Calculated properties

At the r2SCAN level, the intermetallic Y2Ni (112) surface (Pnma) (NSP calculation) shows a vacuum work function of 3.29 eV.
At the r2SCAN level, the intermetallic Mo7Tc (111) surface (P4/mmm) shows a vacuum work function of 4.10 eV.
At the r2SCAN level, the (110) surface of yttrium rhodium carbide YRh3C (Pm-3m) shows a vacuum work function of 3.77 eV.
According to r2SCAN, the intermetallic ScNi4In (110) surface (F-43m) (NSP calculation) has a vacuum work function of 4.15 eV.
At the r2SCAN level, the (105) surface of calcium iridium silicide CaIr2Si2 (I4/mmm) shows a vacuum work function of 3.51 eV.
According to r2SCAN, the intermetallic Ni2GaAl2 (11-20) surface (P-3m1) (NSP calculation) has a vacuum work function of 4.83 eV.
According to r²SCAN+rVV10, the 1T-palladium ditelluride (0001) surface has a vacuum work function of 4.88 eV.
According to PBEsol, the (103) surface of TiWCu (P4/nmm) has a vacuum work function of 4.51 eV.